DFT results

When LiFe(AsO4)Cl (P21/m) is calculated with r²SCAN+U, the energy of formation is -1.66 eV per atom.

When MoTe (P6<sub>3</sub>/m, hexagonal) is calculated with r²SCAN+rVV10, the energy of formation is -0.24 eV per atom.